DFT results

Q: What does MACE-MPA-0 (machine-learned potential) give for HfZr$_{3}$O$_{8}$ (Immm)?
A: The bulk modulus B$_{0}$ is 199 GPa.

Q: What does PET-OMat-S (machine-learned potential) give for Ti2AlN3 (P-3m1)?
A: The bulk modulus B$_{0}$ is 260 GPa.

Q: What does MACE-MPA-0 (machine-learned potential) give for Li2TaSbO6 (R-3)?
A: The bulk modulus B$_{0}$ is 136 GPa.

Task: estimate the MACE-MPA-0 (machine-learned potential) result for CaPdCoAs2 (No. 119).
Answer: bulk modulus B$_{0}$ 73 GPa